DFT results

According to DFT (r2SCAN), delta′-NbN (uniaxially strained by -1.6% along [0001]) has an in-plane ρλ product of 26.01 10⁻¹⁶ Ω m², a ρλ figure of merit for c-axis transport of 18.10 10⁻¹⁶ Ω m², an energy relative to the unstrained structure of 5.346 meV per atom and a σ_uniaxial (tensile > 0) of -9.822 GPa.